Simulation summary

Compound & Space group & Case & Method & Remark & Result \\
\hline
monoclinic ZrSn$_{3}$Se$_{8}$ & P2/m & isolated sheet, thickness of 2 layers & rVV10 & - & conduction band minimum below the vacuum level 6.0 eV \\
tetragonal LaRhCoAs$_{2}$ & P4/nmm & Ga substitutional on As (5-fold site), 25% Ga-doped & WC & - & density of electronic states g(E) within roughly 0.4 eV on either side of the Fermi level 0.569 states/eV per atom \\
trigonal KInBr$_{3}$ & P-3 & Sr substitutional on K (9-fold site), substitution level 1/8 & HSE06 hybrid DFT & - & unit cell dimension a 8.642 Å; unit cell dimension c 11.07 Å; doped-site bond distance d$_{avg}$, averaged over the 9 nearest neighbours 3.337 Å; relative change in volume per atom -0.403 % \\
pyrite-type RuO$_{2}$ & - & Ir substitutional on Ru, substitution level 1/8 & vdW-DF-cx & doubtful: it includes the strain energy of another functional's geometry & substitution energy E$_{sub}$ 0.6 eV \\
tetragonal Ba$_{2}$Mn$_{2}$Al$_{5}$In & I4/mmm & - & HSE06 hybrid DFT & - & bulk modulus K 73 GPa \\
orthorhombic Cr$_{5}$Al$_{6}$ & Immm & - & DFT (PBEsol) & not the ground state & net spin moment 1.1 μB per atom \\
cubic PdHg (0 0 1) & P2$_{1}$3 & film thickness 5.2 Å & v2-sregTM & doubtful & density of electronic states g(E) within roughly 0.2 eV on either side of the Fermi level 0.385 states/eV per atom \\
tetragonal NdZnAsO (1 0 0) & P4/nmm & film thickness 8.0 Å & DFT (PBEsol) & - & mean distance to the closest neighbouring atom 2.325 Å; slab thickness d between the centres of the outermost atoms 6.196 Å; shortest interatomic distance 2.161 Å \\
CaCoTeO6 & P312 & neutral Li interstitial, 27-atom cell & HISS & - & total spin moment m$_{s}$ of the cell 2 Bohr magnetons; largest local magnetic moment (spin contribution) 2.100 Bohr magnetons \\
Cu2InGaSe4 & I-4 & - & LDA+U & - & excess enthalpy over a mechanical mixture of I-42m CuInSe$_{2}$ and I-42m CuGaSe$_{2}$ -4.913 meV/atom \\
trigonal NiCuAl$_{4}$ & P-3m1 & neutral Al-site vacancy (12-fold site), relative to the pure elements, supercell of 24 atoms & DFT (PBEsol) & - & E$_{f}$ 1.3 eV \\
SrNiCu2Ga4 & R-3m & Pd substituting for Ni, 1 in 4 & DFT (PBEsol) & - & density of electronic states g(E) within roughly 0.4 eV on either side of the Fermi level 0.360 states/eV per atom \\
VAlO3 & P21/m & (001) surface, 14.0 Å film & r2SCAN meta-GGA & not the ground state & conduction band minimum below the vacuum level 5.0 eV \\
Ba5Sr2Au2 & P-3m1 & (11-20) surface, 4.5 Å film & HSE06 hybrid DFT & - & workfunction 2.4 eV \\
monoclinic La$_{2}$Ni$_{3}$Pd$_{3}$Au & Cm & - & r2SCAN meta-GGA & - & mean Pd–neighbor distance (11 nearest neighbors) 2.901 Å; mean Au–neighbor distance (11 nearest neighbors) 2.908 Å \\
hexagonal Ag$_{2}$PdSn & P-6m2 & - & HSE06 hybrid DFT & - & calculated VBM–CBM gap 0.0 eV \\
monoclinic AuSnSbTe$_{3}$ (0 1 0) & P2$_{1}$/m & film thickness 6.4 Å & DFT (PBEsol) & - & mean distance to the closest neighbouring atom 2.748 Å; slab thickness d between the centres of the outermost atoms 5.173 Å; shortest interatomic distance 2.573 Å \\
Sc2GeO5 & I41/amd & - & rigid-ion Morse (force field) & - & Hill shear modulus 84.92 GPa; E$_{VRH}$ 219.3 GPa; elastic stiffness constant C$_{11}$ 332.2 GPa; elastic stiffness constant C$_{12}$ 122.1 GPa; elastic stiffness constant C$_{13}$ 120.1 GPa; elastic stiffness constant C$_{33}$ 220.5 GPa \\
BaIrP & P213 & - & r2SCAN+SOC & - & density of electronic states g(E) within roughly 0.4 eV on either side of the Fermi level 0.304 states/eV per atom \\
cubic PbPo (1 1 0) & Fm-3m & film thickness 7.0 Å & LDA+SOC & doubtful: it includes the strain energy of another functional's geometry & surface energy σ 0.5 J m⁻² \\
monoclinic VAu (0 1 0) & P2$_{1}$/m & film thickness 6.9 Å & HSEsol+SOC & - & workfunction 4.2 eV \\
monoclinic Ca$_{8}$Mg$_{2}$Rh (0 0 1) & C2/m & film thickness 6.7 Å & r2SCAN+SOC & - & density of electronic states g(E) within roughly 0.2 eV on either side of the Fermi level 0.953 states/eV per atom \\
monoclinic Si$_{3}$CSn$_{2}$ (0 1 0) & Cm & film thickness 7.7 Å & DFT (PBEsol) & - & density of electronic states g(E) within roughly 0.2 eV on either side of the Fermi level 0.437 states/eV per atom \\
Bi2STeCl2 & P3m1 & - & rVV10 & - & Hill shear modulus 12.97 GPa; E$_{VRH}$ 33.50 GPa; elastic stiffness constant C$_{11}$ 56.54 GPa; elastic stiffness constant C$_{12}$ 23.23 GPa \\